Ga2 Hf3 Nb1 in Cmmm, no. 65 was studied in r2SCAN (remark: metallic, and in good metals electrons carry most of the heat), where its bulk over shear modulus equals 2.15, its longitudinal sound speed equals 4.28 km/s, its transverse sound speed equals 2.29 km/s, its mean sound speed equals 2.56 km/s, its Debye temperature equals 287 K and its minimum lattice thermal conductivity equals 0.70 W/(m K).
Within r²SCAN+rVV10, CsScUSe5 in Cmcm is found to have a mean electron mass of 6.00 electron masses.
Cr1 Cu3 F8 in C2, no. 5 was studied in r²SCAN+U, where its states at the Fermi level equals 0.18 per eV per atom.
Within r2SCAN, Au2 Ge1 In1 in R-3m, no. 166 is found to have an absorption of a small sphere in water (400 to 700 nm) of 7.8 μm²/μm³ and an absorption of a small sphere in water (700 to 1350 nm) of 1.6 μm²/μm³.